[DFT-LDA] LaSe₂ [P2₁/c], (001) surface plane, 16.8 Å film: CBM depth below vacuum = 4.05 eV
[HSE06 hybrid DFT] K2CuVSe4 [Fddd], (100) surface, 6.9 Å film (remark: doubtful: the run may have ended in a false, metastable or unconverged electronic or spin state): CBM depth below vacuum = 4.16 eV
[DFT-LDA] Ga₂HgSe₂, (010) film, about 9 Å thick ({11-20} on the underlying hexagonal axes), with S for the outermost Se: CBM depth below vacuum = 4.35 eV
[HSE06 hybrid DFT] RbNaPb2As2 [P3m1], (11-20) surface, 4.3 Å film: CBM depth below vacuum = 1.85 eV
[r2SCAN+rVV10] CrCuO₃SSr₂ [P4/nmm], (100) surface plane, 3.9 Å film: CBM depth below vacuum = 1.41 eV
[GGA-PBEsol] Cd2OS [Cmc21], (110) surface, 10.5 Å film (remark: doubtful: the cells may differ in a second way, such as a distortion that only some of them made, so their differences needn't come from the stated change): CBM depth below vacuum = 5.03 eV
[HLE16] F₆RaSr₂ [I4/mmm], (100) surface plane, 6.3 Å film: CBM depth below vacuum = 1.24 eV
[PBEsol+D3(BJ)] MgAl2GeN4 [I-42m], (100) surface, 11.3 Å film: CBM depth below vacuum = 5.90 eV